When SrC6 (R-3m) is calculated with HSEsol, the density of states within about 0.2 eV of the Fermi energy is 0.194 states/eV per atom, the Hill shear modulus is 102.3 GPa, the E_Hill is 252.3 GPa, the elastic constant C11 is 722.0 GPa, the elastic constant C12 is 102.0 GPa and the elastic constant C13 is 37.11 GPa.
We ran HSE12s on Al1 Cu3 Nb1 Ti1 (Amm2) (keeping the TiNbRu3Al lattice) and found that its density of states within about 0.2 eV of the Fermi energy is 0.434 states/eV per atom.
We ran GFN1-xTB (tight binding) on C1 Si6 Sn1 (P3m1) and found that its density of states within about 0.2 eV of the Fermi energy is 0.392 states/eV per atom.
When HfNi2Si2 (I4/mmm) is calculated with HSEsol, the density of states within about 0.2 eV of the Fermi energy is 0.335 states/eV per atom.
When Mo1 Ta3 W4 (Pmm2) is calculated with PBEsol, the density of states within about 0.2 eV of the Fermi energy is 0.804 states/eV per atom, the Hill shear modulus is 91.59 GPa, the E_Hill is 246.5 GPa, the Poisson's ratio (Voigt–Reuss–Hill average) is 0.345, the vL (polycrystal) is 4.751 km/s and the transverse wave speed cT in a polycrystalline solid is 2.308 km/s.
When Co1 Fe1 Ge1 V1 (F-43m) (keeping the VFeCoSi lattice) is calculated with PBEsol, the density of states within about 0.2 eV of the Fermi energy is 0.538 states/eV per atom, the average Fermi velocity is 1.954 10⁵ m/s, the spin polarisation near the Fermi level is 82.88 % and the largest local spin magnetic moment μ_spin is 1.037 Bohr magnetons.
We ran HSE06 on Ag1 Al3 Sc4 (I4/mmm) and found that its density of states within about 0.2 eV of the Fermi energy is 0.435 states/eV per atom, its Hill shear modulus is 38.33 GPa, its E_Hill is 99.56 GPa, its elastic constant C11 is 161.6 GPa, its elastic constant C12 is 8.15 GPa and its elastic constant C13 is 77.64 GPa.
When Hf2 Rh1 Zr3 (R-3m) (keeping the Hf2Ti3Rh lattice) is calculated with r2SCAN, the density of states within about 0.2 eV of the Fermi energy is 0.897 states/eV per atom, the directionally averaged bare plasma frequency is 3.660 eV, the ωp (basal plane) is 3.457 eV, the Drude ħω_p (c-axis component) is 4.036 eV, the mean ρ0 × λ over crystal directions is 14.14 10⁻¹⁶ Ω m² and the (ρλ)_ab is 15.69 10⁻¹⁶ Ω m².
When Hf2 Nb1 Se2 Te4 (P3m1) (uniaxial [11-20] strain of +1.5%, laterally clamped) is calculated with HSE06+D3(BJ), the density of states within about 0.2 eV of the Fermi energy is 0.329 states/eV per atom, the E_strained − E_unstrained is 1.697 meV per atom and the longitudinal stress in uniaxial tension (+) or compression (−) is 1.458 GPa.
We ran LDA on Ga2 Hf1 La1 Pd2 (P-3m1) and found that its density of states within about 0.2 eV of the Fermi energy is 0.864 states/eV per atom.
We ran LDA on Co4 Ga1 Ti1 (F-43m) and found that its density of states within about 0.2 eV of the Fermi energy is 1.150 states/eV per atom and its largest local spin magnetic moment μ_spin is 0.000 Bohr magnetons.
We ran LDA on Sb1 Se2 Y3 (Immm) and found that its density of states within about 0.2 eV of the Fermi energy is 0.410 states/eV per atom.